Calculated properties

With PBE0-D3(BJ)//ωB97X-D3(BJ), we obtain for V⁻ formation from gaseous V(NH2) by electron attachment with loss of neutral NH2 (remark: not checked against measurements) a minimum energy thermochemically required for the reaction at 0 K of 2.99 eV.
With ωB97M-V//ωB97X-D3(BJ), we obtain for the gas-phase dissociative electron attachment e⁻ + AlH3(NEtMe2) → AlH3⁻ + NEtMe2 (remark: not checked against measurements) a minimum energy thermochemically required for the reaction at 0 K of 1.08 eV.
Calculations on the AlI⁺ + Cl + 2e⁻ channel in electron ionization of gaseous AlClI with r2SCAN-D4//ωB97X-D3(BJ) (remark: not checked against measurements) yield a minimum energy thermochemically required for the reaction at 0 K of 11.91 eV.
Calculations on the dipolar dissociation (DD) channel e⁻ + CoHF2 → H⁻ + [CoF2]⁺ + e⁻ (gas phase) with ωB97M-V//ωB97X-D3(BJ) (remark: not checked against measurements) yield a minimum energy thermochemically required for the reaction at 0 K of 11.68 eV.
Calculations on dissociative electron ionisation of an isolated Mo(CO)(PH3) molecule into Mo(CO)⁺, neutral PH3 and 2 outgoing electrons with ωB97M-V//ωB97X-D3(BJ) (remark: not checked against measurements; a ground state's spin is unsure; the neutral has a lower form) yield a minimum energy thermochemically required for the reaction at 0 K of 7.15 eV.
With CCSD(T)//ωB97X-D3(BJ), we obtain for the gas-phase dissociative electron attachment e⁻ + nPrCOOH → CH3CH2CH2CO + OH⁻ (parent molecule: butyric acid) (remark: not checked against measurements) a minimum energy thermochemically required for the reaction at 0 K of 2.85 eV.
With B2GP-PLYP-D3(BJ)//ωB97X-D3(BJ), we obtain for the gas-phase dissociative ionization e⁻ + Rh(EtCp)(C2H4)2 → Rh(C2H4)2⁺ + EtCp + 2 e⁻ (remark: not checked against measurements; a ground state's spin is unsure) a minimum energy thermochemically required for the reaction at 0 K of 10.72 eV.
With ωB97M-V//ωB97X-D3(BJ), we obtain for the gas-phase dissociative ionization e⁻ + La(iPrCp) → La + iPrCp⁺ (rearranged) + 2 e⁻ (remark: not checked against measurements; a ground state's spin is unsure; spin-contaminated; an atom's spin-orbit lowering may be too small) a minimum energy thermochemically required for the reaction at 0 K of 11.08 eV.
Calculations on the gas-phase dissociative electron attachment e⁻ + SnCl3(OH) → SnCl2(OH)⁻ + Cl with r2SCAN-D4//ωB97X-D3(BJ) (remark: not checked against measurements) yield a minimum energy thermochemically required for the reaction at 0 K of -0.17 eV.
With r2SCAN-D4//ωB97X-D3(BJ), we obtain for the gas-phase dipolar dissociation e⁻ + PH → P⁺ + H⁻ + e⁻ (remark: not checked against measurements) a minimum energy thermochemically required for the reaction at 0 K of 13.04 eV.
Calculations on the gas-phase dissociative ionization e⁻ + nPrNH2 → nPr⁺ (rearranged) + NH2 + 2 e⁻ (parent molecule: propylamine) with CCSD(T)//ωB97X-D3(BJ) yield a minimum energy thermochemically required for the reaction at 0 K of 10.86 eV.
Calculations on the process e⁻ + RhH(PF3) → RhH⁻ + PF3 (DEA, gas phase) with r2SCAN-D4//ωB97X-D3(BJ) (remark: not checked against measurements) yield a minimum energy thermochemically required for the reaction at 0 K of 1.35 eV.
With ωB97M-V//ωB97X-D3(BJ), we obtain for the gas-phase dissociative ionization e⁻ + TiCp2Me → TiCpMe⁺ + Cp + 2 e⁻ (remark: not checked against measurements) a minimum energy thermochemically required for the reaction at 0 K of 10.11 eV.
Calculations on the process NiH(g) + e⁻ → Ni⁺(g) + H(g) + 2e⁻ with ωB97M-V//ωB97X-D3(BJ) (remark: not checked against measurements; the double hybrid and the other functionals disagree) yield a minimum energy thermochemically required for the reaction at 0 K of 10.47 eV.
With B2GP-PLYP-D3(BJ)//ωB97X-D3(BJ), we obtain for the gas-phase dissociative electron attachment e⁻ + HfF4(PMe3) → HfF3(PMe3) + F⁻ (remark: not checked against measurements) a minimum energy thermochemically required for the reaction at 0 K of 3.64 eV.
Calculations on dissociative electron ionisation of isolated Ir(CO)2(NO) (products: Ir(CO)(NO), CO⁺, 2 e⁻) with r2SCAN-D4//ωB97X-D3(BJ) (remark: not checked against measurements) yield a minimum energy thermochemically required for the reaction at 0 K of 15.66 eV.
Calculations on the GaF2⁺ + Br + 2e⁻ channel in electron ionization of gaseous GaF2Br with PBE0-D3(BJ)//ωB97X-D3(BJ) (remark: not checked against measurements) yield a minimum energy thermochemically required for the reaction at 0 K of 12.82 eV.
With CCSD(T)//ωB97X-D3(BJ), we obtain for the dipolar dissociation (DD) channel e⁻ + GaCl2(OH) → Cl⁻ + [GaCl(OH)]⁺ + e⁻ (gas phase) (remark: not checked against measurements) a minimum energy thermochemically required for the reaction at 0 K of 8.67 eV.
Calculations on the gas-phase dissociative electron attachment e⁻ + Zr(SH)2 → Zr(SH) + SH⁻ with PBE0-D3(BJ)//ωB97X-D3(BJ) (remark: not checked against measurements; a ground state's spin is unsure) yield a minimum energy thermochemically required for the reaction at 0 K of 1.84 eV.
Calculations on the gas-phase ion-pair formation e⁻ + Rh(NMe2)3 → Rh(NMe2)2⁺ + NMe2⁻ + e⁻ with ωB97M-V//ωB97X-D3(BJ) (remark: not checked against measurements; the double hybrid and the other functionals disagree; a ground state's spin is unsure; spin-contaminated) yield a minimum energy thermochemically required for the reaction at 0 K of 8.57 eV.
With PBE0-D3(BJ)//ωB97X-D3(BJ), we obtain for the gas-phase ion-pair formation e⁻ + AsH2(OiPr) → AsH2⁻ + OiPr⁺ (rearranged) + e⁻ (remark: not checked against measurements) a minimum energy thermochemically required for the reaction at 0 K of 7.20 eV.
With B2GP-PLYP-D3(BJ)//ωB97X-D3(BJ), we obtain for the gas-phase dissociative ionization e⁻ + WO2Me2 → W(O)Me2⁺ + O + 2 e⁻ (remark: not checked against measurements) a minimum energy thermochemically required for the reaction at 0 K of 15.12 eV.
Calculations on the gas-phase dipolar dissociation e⁻ + LiBr → Li⁺ + Br⁻ + e⁻ with ωB97M-V//ωB97X-D3(BJ) (remark: not checked against measurements) yield a minimum energy thermochemically required for the reaction at 0 K of 6.30 eV.
With r2SCAN-D4//ωB97X-D3(BJ), we obtain for the gas-phase ion-pair formation e⁻ + SiH3I → SiH2I⁺ + H⁻ + e⁻ (remark: not checked against measurements) a minimum energy thermochemically required for the reaction at 0 K of 10.72 eV.
With CCSD(T)//ωB97X-D3(BJ), we obtain for the gas-phase electron-impact dissociative ionization WO2(OH)2 + e⁻ → O⁺ + WO(OH)2 + 2e⁻ (remark: not checked against measurements) a minimum energy thermochemically required for the reaction at 0 K of 20.48 eV.
Calculations on the gas-phase dissociative electron attachment e⁻ + Mo(PhEt)(CO) → Mo(CO)⁻ + PhEt (PhEt: ethylbenzene) with r2SCAN-D4//ωB97X-D3(BJ) (remark: not checked against measurements; the double hybrid and the other functionals disagree; a ground state's spin is unsure) yield a minimum energy thermochemically required for the reaction at 0 K of 1.81 eV.
With PBE0-D3(BJ)//ωB97X-D3(BJ), we obtain for the WCl3⁺ + H + 2e⁻ channel in electron ionization of gaseous WHCl3 (remark: not checked against measurements; a ground state's spin is unsure) a minimum energy thermochemically required for the reaction at 0 K of 10.95 eV.
With ωB97M-V//ωB97X-D3(BJ), we obtain for the gas-phase dissociative electron attachment e⁻ + SiH2(NMe2) → SiH(NMe2)⁻ + H (remark: not checked against measurements) a minimum energy thermochemically required for the reaction at 0 K of 2.05 eV.
Calculations on the gas-phase dissociative ionization e⁻ + As(iPr)Cl2 → As(iPr)Cl + Cl⁺ + 2 e⁻ with ωB97M-V//ωB97X-D3(BJ) (remark: not checked against measurements) yield a minimum energy thermochemically required for the reaction at 0 K of 16.32 eV.
With PBE0-D3(BJ)//ωB97X-D3(BJ), we obtain for the gas-phase dissociative electron attachment e⁻ + MoO(Me-amd) → Mo(Me-amd)⁻ + O (Me-amd: N,N'-dimethylacetamidinato) (remark: not checked against measurements; a ground state's spin is unsure) a minimum energy thermochemically required for the reaction at 0 K of 6.52 eV.
With PBE0-D3(BJ)//ωB97X-D3(BJ), we obtain for the dissociative attachment process e + CF3OCF=CF2 → F⁻ + CF3OCCF2 in the gas phase (parent molecule: perfluoro(methyl vinyl ether)) (remark: not checked against measurements) a minimum energy thermochemically required for the reaction at 0 K of 1.94 eV.
With ωB97M-V//ωB97X-D3(BJ), we obtain for the gas-phase ion-pair formation e⁻ + ClCO → CO⁺ + Cl⁻ + e⁻ (remark: not checked against measurements) a minimum energy thermochemically required for the reaction at 0 K of 10.92 eV.